Computed values

Formula; Symmetry; System; measured; Theory; Remark; Result
HSbS₂; C2/m, no. 12; -; -; rVV10; -; "lattice constant a 14.62 Å; cell parameter along the b axis 3.997 Å; c lattice constant 5.966 Å; D_calc 3.585 g/cm^3; average nearest-neighbor distance 1.911 Å; conventional unit cell angle β 96.71 °"
Mg₃Se₂Te; Imm2, no. 44; -; -; DFT (PBEsol); -; K_0 43 GPa
Al2SiO5; Cmcm; -; Al2SiO5 (sillimanite, Pnma): refractive index 1.65 (average); r²SCAN+D3(BJ); -; "wavenumber of the lowest-lying optical phonon at the Brillouin zone centre (negative if imaginary) 155.5 1/cm; average electronic part of the relative permittivity 2.942; polarization-averaged long-wavelength refractive index 1.715"
SrRb₂Se₂O₈; R3̄m, no. 166; -; -; HSE06 hybrid DFT; -; calculated E_g 6.14 eV
KRb3Tl2I6; C2; -; -; SOGGA; doubtful; hole effective mass (harmonic mean over directions) 0.913 m_0
Cu₂RhIr; P4mm, no. 99; -; -; PET-OMat-S (machine-learned potential); -; K_0 194 GPa
AlAu; P2₁3, no. 198; -; -; SevenNet-l3i5 (machine-learned potential); -; wavenumber of the lowest-lying optical phonon at the Brillouin zone centre (negative if imaginary) 46.28 1/cm
ordered Zn₀.₇₅Mg₀.₂₅; P6₃/mmc, no. 194; -; -; r²SCAN+SOC; -; mean density of states in a window of roughly ±0.2 eV centred on E_F 0.218 states/eV per atom
ordered Cd₀.₂Zn₀.₈Te; P3m1, no. 156; +2% isotropic strain within the (0001) plane; -; r2SCAN meta-GGA; -; lattice strain Δd/d_0 of the (0001) planes -1.062 %
Rb2TlI3; Immm; -; -; SOGGA; -; cell volume per atom 45.4 Å³ per atom
BeCd₄Te₅; R3m, no. 160; uniaxial [0001] strain of +2%, laterally clamped; -; r2SCAN meta-GGA; -; calculated E_g 1.24 eV
In7P3As4; R3m; -; -; PET-OMAD-S (machine-learned potential); -; "single-crystal elastic constant C44 23.29 GPa; VRH Poisson's ratio 0.296; hardness (Vickers, empirical estimate) 4.106 GPa; longitudinal wave speed c_L in a polycrystal 4.230 km/s; polycrystalline shear wave velocity 2.275 km/s; elastic Debye temperature θ_D 252.0 K"